AlIrRhMn (F4̄3m) by r2SCAN -> interband ε2 (0.5 eV) 29, interband ε2 (0.75 eV) 28, interband ε2 (1 eV) 26, interband ε2 (1.25 eV) 22, interband ε2 (1.5 eV) 22, interband ε2 (2 eV) 20
InNb₂Ta (P4/mmm) by r2SCAN -> interband ε2 (3 eV) 18, interband ε2 (5 eV) 14
SrPt2P2 (P4/nmm) by r2SCAN -> interband ε2 (0.5 eV) 32, interband ε2 (0.75 eV) 23, interband ε2 (1 eV) 18, interband ε2 (1.25 eV) 24, interband ε2 (1.5 eV) 19, interband ε2 (2 eV) 11
IrFe₅Si₂ (P4̄m2) by r2SCAN -> interband ε2 (0.5 eV) 57, interband ε2 (0.75 eV) 23, interband ε2 (1 eV) 19, interband ε2 (1.25 eV) 20, interband ε2 (1.5 eV) 20, interband ε2 (2 eV) 25
L12 Ni₃Mn by r2SCAN -> interband ε2 (0.5 eV) 11, interband ε2 (0.75 eV) 36, interband ε2 (1 eV) 24, interband ε2 (1.25 eV) 29, interband ε2 (1.5 eV) 22, interband ε2 (2 eV) 29
TaMnMg₂N₄ (P2/m) by r2SCAN -> interband ε2 (0.5 eV) 4.4, interband ε2 (0.75 eV) 2.7, interband ε2 (1 eV) 3.5, interband ε2 (1.25 eV) 3.7, interband ε2 (1.5 eV) 1.6, interband ε2 (2 eV) 2.7
Ni₄TaHf (Imma) by r2SCAN -> interband ε2 (3 eV) 29, interband ε2 (5 eV) 13
Ga₄ZnNi (P4/mcc) by r2SCAN -> interband ε2 (3 eV) 19, interband ε2 (5 eV) 4.9
NiWB₂ (Pnma) by r2SCAN -> interband ε2 (0.5 eV) 69, interband ε2 (0.75 eV) 45, interband ε2 (1 eV) 34, interband ε2 (1.25 eV) 32, interband ε2 (1.5 eV) 32, interband ε2 (2 eV) 21
InTi₄C₃ (P6₃/mmc) by r2SCAN -> interband ε2 (0.5 eV) 40, interband ε2 (0.75 eV) 28, interband ε2 (1 eV) 21, interband ε2 (1.25 eV) 21, interband ε2 (1.5 eV) 25, interband ε2 (2 eV) 22
ScCu3Al2 (P63/mmc) by r2SCAN -> interband ε2 (3 eV) 12, interband ε2 (5 eV) 9.5
Ag₂MgY₂ (P4/mbm) by r2SCAN -> interband ε2 (0.5 eV) 65, interband ε2 (0.75 eV) 43, interband ε2 (1 eV) 34, interband ε2 (1.25 eV) 24, interband ε2 (1.5 eV) 14, interband ε2 (2 eV) 12